First-principles data

## PtCoO2 (R-3m), Cl substituting for O, 1 in 14
r2SCAN results
cell parameter a: 2.856 Å
cell length c: 18.06 Å
avg. dopant–NN distance (4 neighbors): 2.103 Å
per-atom volume change ΔV/V_0: 3.985 %

## PdF₄, Pt_Pd in a sheet, 1 in 4
r2SCAN results
cell parameter a: 4.670 Å
lattice parameter b: 5.399 Å
height difference Δz between the highest and lowest atoms: 3.076 Å
avg. dopant–NN distance (6 neighbors): 1.932 Å
areal strain based on area per atom: 0.305 %

## TiPdGe (P-6m2), (11-20) surface, 10.6 Å film
rMS-RPBEl results
vacuum work function: 4.2 eV

## ScUCo3Ge (P63mc)
AM05 results
E_form: -0.4 eV/atom